Compound  Symmetry  Theory  Result
Sn₃Fe₂ZnCu₆S₁₂  I4̄, #82  r2SCAN meta-GGA  in-plane electron effective mass m*ab 0.48 m_e; electron effective mass me* along the c direction 0.24 m_e
NbLi₇N₄  P4₂/nmc, #137  r2SCAN meta-GGA  in-plane electron effective mass m*ab 0.85 m_e; electron effective mass me* along the c direction 1.1 m_e
BaSr4S5  Immm  r²SCAN+rVV10  me* along b 0.42 m_e; electron effective mass along the a axis 0.43 m_e; electron effective mass me* along the c direction 0.53 m_e
VO₅P  P4/n, #85  r²SCAN+rVV10  in-plane electron effective mass m*ab 2.4 m_e; electron effective mass me* along the c direction 6.5 m_e
MnZn₄Te₅  I4̄, #82  r²SCAN+rVV10  in-plane electron effective mass m*ab 1.9 m_e; electron effective mass me* along the c direction 0.72 m_e
CH₃NdO₇S  P4₁, #76  r²SCAN+rVV10  in-plane electron effective mass m*ab 35 m_e; electron effective mass me* along the c direction 2.5 m_e
C₈H₁₀O₄  P1̄, #2  r²SCAN+rVV10  electron effective mass at 13° from the normal to the bc plane 0.68 m_e; electron effective mass along a direction 10° from [001] 3.9 m_e; electron effective mass m* along a direction tilted 12° from the reciprocal axis b* 10 m_e
LiBa4W2N7  P2/c  r2SCAN meta-GGA  me* along b 0.75 m_e; electron effective mass me* along the c direction 1.1 m_e; conduction-band effective mass along the bc-plane normal 31 m_e
La5AgS8  I-4  r2SCAN meta-GGA  in-plane electron effective mass m*ab 0.77 m_e; electron effective mass me* along the c direction 1.6 m_e
SnMg₅Li₃As₃  R3m, #160  r2SCAN meta-GGA  in-plane electron effective mass m*ab 0.32 m_e; electron effective mass me* along the c direction 0.29 m_e
C₁₂H₁₅N₇O₂  P2₁/m, #11  r²SCAN+rVV10  me* along b 6.2 m_e; electron effective mass along a direction 4° from [100] 13 m_e; electron m* at 4° relative to the a–b plane normal 42 m_e
ULiNa₂S₄  P2/m, #10  r2SCAN meta-GGA  electron effective mass at 2° from the normal to the bc plane 12 m_e; me* along b 14 m_e; electron effective mass along a direction 2° from [001] 22 m_e
SnCuNd₃S₇  P6₃, #173  r2SCAN meta-GGA  in-plane electron effective mass m*ab 2.6 m_e; electron effective mass me* along the c direction 0.51 m_e
C₁₀H₇ClN₄  P1̄, #2  r²SCAN+rVV10  electron effective mass along the a axis 3.0 m_e; electron effective mass along a direction 4° from [001] 20 m_e; electron effective mass m* along a direction tilted 4° from the reciprocal axis b* 36 m_e
K2MnF5·H2O  P21/m  r²SCAN+U  me* (⊥ ab) 6.2 m_e; electron effective mass along the a axis 7.8 m_e
TmEr₂Tl₃Te₆  C2/m, #12  r²SCAN+rVV10  electron effective mass along the a axis 0.36 m_e; me* along b 0.37 m_e; me* (⊥ ab) 3.2 m_e